DFT results

ZrGe5N8 (space group #166), neutral N self-interstitial, periodic cell with 28 atoms; DFT-LDA (remark: doubtful); net spin magnetic moment per cell 0.249 Bohr magnetons; maximum local spin moment 0.055 Bohr magnetons
Mg3Sn, (0001)-cut slab, thickness ≈ 13 Å; DFT (PBEsol); electronic DOS in a window of about ±0.2 eV centered on the Fermi energy 0.411 states/eV per atom
ordered Mg0.5Cd0.5Al0.5Ga1.5O4 (space group #160); MACE-MPA-0+D3(BJ) (machine-learned potential); atomic volume 10.9 Å3/atom
L12 ScPt3 (space group Pm-3m), neutral N interstitial, 32-atom cell; DFT (PBE); electronic DOS in a window of about ±0.4 eV centered on the Fermi energy 0.505 states/eV per atom